Simulation summary

Calculations on Sr$_2$BiAlO$_5$ (space group P2$_1$) with r²SCAN yield a mass density of 5.74 g/cc and a cohesive energy of 5.28 eV/atom. Calculations on Ta2NiO4Se2 (space group C2/c) with r2SCAN+rVV10 yield a mass density of 7.67 g/cc, a ΔE vs. competing phases of 66 meV atom⁻¹ and a cohesive energy of 6.38 eV/atom. With r2SCAN+rVV10, we obtain for Na$_2$VMnH$_6$ (space group P4/mnc) a mass density of 2.59 g/cc, a ΔE vs. competing phases of 29 meV atom⁻¹ and a cohesive energy of 2.68 eV/atom. Calculations on Cu4Bi2O (space group Cmcm) with r2SCAN+rVV10 yield a mass density of 10.02 g/cc, a ΔE vs. competing phases of 144 meV atom⁻¹, a cohesive energy of 3.67 eV/atom and a density of states at the Fermi level of 0.28 per eV per atom. With r²SCAN, we obtain for Co$_2$CuGe$_3$ (space group C2/m) a mass density of 8.17 g/cc, a ΔE vs. competing phases of 84 meV atom⁻¹, a cohesive energy of 4.15 eV/atom and a density of states at the Fermi level of 0.37 per eV per atom. With r²SCAN, we obtain for Sr$_3$ZrO$_5$ (space group P2$_1$) a mass density of 4.86 g/cc, a ΔE vs. competing phases of 82 meV atom⁻¹ and a cohesive energy of 6.05 eV/atom. With r²SCAN, we obtain for Cr$_2$Si (space group Immm) a mass density of 6.09 g/cc, a cohesive energy of 3.98 eV/atom and a density of states at the Fermi level of 0.518 per eV per atom. With r²SCAN, we obtain for ClF$_5$ (space group I4) a mass density of 2.48 g/cc, a ΔE vs. competing phases of 5 meV atom⁻¹ and a cohesive energy of 1.61 eV/atom. With r²SCAN, we obtain for TlBiSnO6 (space group P312) a mass density of 8.59 g/cc, a ΔE vs. competing phases of 95 meV atom⁻¹ and a cohesive energy of 3.87 eV/atom. Calculations on Nb2WO5I6 (space group C2) with r2SCAN+D4 yield a mass density of 5.30 g/cc and a ΔE vs. competing phases of 19 meV atom⁻¹. With r²SCAN, we obtain for La$_2$V$_2$Ge$_3$ (space group Immm) a mass density of 6.37 g/cc, a ΔE vs. competing phases of 89 meV atom⁻¹, a cohesive energy of 4.75 eV/atom and a density of states at the Fermi level of 0.76 per eV per atom. Calculations on Cd$_2$Ga$_3$P$_3$Se$_2$ (space group Pca2$_1$) with r2SCAN+rVV10 yield a mass density of 4.97 g/cc, a ΔE vs. competing phases of 42 meV atom⁻¹ and a cohesive energy of 3.34 eV/atom. Calculations on Sc$_3$Sn$_4$B (space group P2/c) with r²SCAN yield a mass density of 6.11 g/cc, a ΔE vs. competing phases of 62 meV atom⁻¹, a cohesive energy of 4.46 eV/atom and a density of states at the Fermi level of 0.47 per eV per atom. Calculations on In2SnO5 (space group Pnma) with r2SCAN+rVV10 yield a mass density of 7.13 g/cc, a ΔE vs. competing phases of 74 meV atom⁻¹ and a cohesive energy of 4.73 eV/atom. With r2SCAN+rVV10, we obtain for Ge$_2$S$_4$F (space group C2) a mass density of 3.13 g/cc, a ΔE vs. competing phases of 16 meV atom⁻¹ and a cohesive energy of 3.79 eV/atom. With r²SCAN, we obtain for Ni$_2$Pd$_5$Cu$_4$Au (space group Pmma) a mass density of 11.44 g/cc, a ΔE vs. competing phases of 24 meV atom⁻¹, a cohesive energy of 4.14 eV/atom and a density of states at the Fermi level of 0.50 per eV per atom. Calculations on Ni$_2$Pt$_7$ (space group P$\bar{3}$1m) with r²SCAN yield a mass density of 18.79 g/cc, a ΔE vs. competing phases of -3 meV atom⁻¹, a cohesive energy of 5.55 eV/atom and a density of states at the Fermi level of 0.65 per eV per atom. Calculations on Cr$_2$SiO$_4$ (space group Fddd) with r²SCAN yield a mass density of 4.27 g/cc, a ΔE vs. competing phases of 113 meV atom⁻¹ and a cohesive energy of 5.63 eV/atom. Calculations on Al$_6$ON$_3$ (space group P3m1) with r²SCAN yield a mass density of 3.10 g/cc, a ΔE vs. competing phases of 61 meV atom⁻¹, a cohesive energy of 5.34 eV/atom and a density of states at the Fermi level of 0.09 per eV per atom. Calculations on Ge$_3$MoSe$_6$ (space group P2/c) with r2SCAN+rVV10 yield a mass density of 5.80 g/cc, a ΔE vs. competing phases of 141 meV atom⁻¹, a cohesive energy of 3.71 eV/atom and a density of states at the Fermi level of 0.19 per eV per atom. Calculations on FeV$_2$N$_3$ (space group P$\bar{6}$m2) with PBEsol yield a mass density of 6.67 g/cc, a ΔE vs. competing phases of 124 meV atom⁻¹ and a density of states at the Fermi level of 0.27 per eV per atom. Calculations on Be$_2$SiO$_4$ (space group I$\bar{4}$2d) with r²SCAN yield a mass density of 3.22 g/cc, a ΔE vs. competing phases of 75 meV atom⁻¹ and a cohesive energy of 6.31 eV/atom. As measured, Be2SiO4 (phenacite, R-3) has a density of 2.98 g/cm³. With r²SCAN, we obtain for RuS2 (space group Pnnm) a mass density of 5.95 g/cc and a cohesive energy of 4.74 eV/atom. Measurements on RuS2 (Pa-3) find a cohesive energy of 4.87 eV per atom (heats of formation). Measurements on RuS2 (laurite, pyrite type, Pa-3) find a density of 6 g/cm³. Calculations on Sb2O3 (space group Fd-3m) with r2SCAN+rVV10 yield a mass density of 5.67 g/cc and a cohesive energy of 4.27 eV/atom. Experiment gives it a density of 5.5 g/cm³ (senarmontite, specific gravity of mineral). Experiment gives Sb2O3 (phase not stated) a cohesive energy of 4.0547 eV per atom (0 K). With r2SCAN+U, we obtain for MoO (space group P$\bar{4}$m2) a mass density of 7.30 g/cc, a ΔE vs. competing phases of 426 meV atom⁻¹ and a density of states at the Fermi level of 0.27 per eV per atom. With r2SCAN+rVV10, we obtain for CoCu$_2$GeAs$_3$ (space group P2$_1$/c) a mass density of 7.39 g/cc, a ΔE vs. competing phases of 90 meV atom⁻¹, a cohesive energy of 3.87 eV/atom and a density of states at the Fermi level of 0.25 per eV per atom. Calculations on Co2FeAl (space group Fm-3m) with r²SCAN yield a mass density of 7.38 g/cc, a ΔE vs. competing phases of -8 meV atom⁻¹, a cohesive energy of 4.81 eV/atom and a density of states at the Fermi level of 0.22 per eV per atom. Calculations on HgAs2S4 (space group P1) with r²SCAN yield a mass density of 4.39 g/cc, a ΔE vs. competing phases of 46 meV atom⁻¹ and a cohesive energy of 2.70 eV/atom. With r²SCAN, we obtain for TiNb$_3$VTe$_4$ (space group Cm) a mass density of 7.43 g/cc, a ΔE vs. competing phases of 54 meV atom⁻¹, a cohesive energy of 4.72 eV/atom and a density of states at the Fermi level of 0.49 per eV per atom. With r2SCAN+rVV10, we obtain for CaAlC$_2$ (space group C2/m) a mass density of 2.77 g/cc, a ΔE vs. competing phases of 92 meV atom⁻¹ and a cohesive energy of 5.58 eV/atom. Calculations on MnCo$_3$NiAl$_4$ (space group Cmmm) with r²SCAN yield a mass density of 6.25 g/cc, a ΔE vs. competing phases of 37 meV atom⁻¹, a cohesive energy of 4.53 eV/atom and a density of states at the Fermi level of 0.29 per eV per atom. With r2SCAN+rVV10, we obtain for HfTi2Nb6WSe16 (space group P-6m2) a mass density of 6.99 g/cc, a ΔE vs. competing phases of 45 meV atom⁻¹, a cohesive energy of 5.27 eV/atom and a density of states at the Fermi level of 0.21 per eV per atom.